1. geikielite (magnesium titanate), Nb_Ti defect: r2SCAN with HSE06 band edges (0/+1) donor level below the conduction band 0.79 eV, (-1/0) acceptor level below the conduction band 0.35 eV
2. AgGeSbO5 (space group C2/c), Sb on Ge's site: r2SCAN with HSE06 band edges (remark: further charges may be stable) (-1/+1) transition level below the conduction band 0.08 eV
3. monoclinic aluminum niobate (space group C2/m, #12), W_Nb defect: r2SCAN with HSE06 band edges (remark: further charges may be stable) (0/+1) donor level below the conduction band 0.91 eV
4. Bi4V2O11 (space group P-1), interstitial V: r2SCAN with HSE06 band edges (remark: further charges may be stable) (+4/+5) transition level below the conduction band 1.01 eV, (+3/+4) transition level above the valence band 2.32 eV, (+3/+4) transition level below the conduction band 0.99 eV, (+1/+3) transition level above the valence band 2.35 eV, (+1/+3) transition level below the conduction band 0.95 eV
5. tellurium trioxide (space group R-3c, #167), Cu_i defect: r2SCAN with HSE06 band edges (remark: further charges may be stable) (+1/+2) double donor level below the conduction band 0.43 eV
6. Zr3GeO8 (space group I-42m, #121), Nb_Zr defect, site 2a at 0 0 0: r2SCAN with HSE06 band edges (-1/0) acceptor level below the conduction band 0.80 eV
7. PrLiO2 (space group P21/c, #14), Pr_Li defect: HSE06 (remark: 4f levels left out) (-2/-1) double acceptor level below the conduction band 0.13 eV
8. Sr5Ti2N6 (space group C2/c), Ti on Sr's site, site 8f at 0.16 0.38 0.72: DD-RSH-CAM (remark: further charges may be stable) (0/+1) donor level below the conduction band 0.26 eV
9. 1:2 ordered perovskite barium magnesium niobate, Co_Mg defect: r2SCAN with HSE06 band edges (remark: further charges may be stable) (-1/0) acceptor level below the conduction band 0.65 eV
10. cotunnite-type calcium hydride, Gd_Ca defect: r2SCAN with HSE06 band edges (remark: further charges may be stable; 4f levels left out) (0/+1) donor level below the conduction band 0.31 eV
11. trigonal Te (space group P3121), Sb on Te's site: HSE06 (-1/0) acceptor level below the conduction band 0.60 eV
12. Al2Ba2O5 (space group Imma, #74), Ti_Al defect, site 4a at 0 0 0: r2SCAN with HSE06 band edges (remark: The perfect crystal gains by a distortion that a defect or a carrier set off in another calculation, so it is probably unstable at 0 K, and these numbers are for the undistorted form; Its formation energy is below zero at every Fermi level, so either the crystal takes up this defect in bulk, or a competing phase that would limit it isn't listed) (-1/0) acceptor level below the conduction band 0.02 eV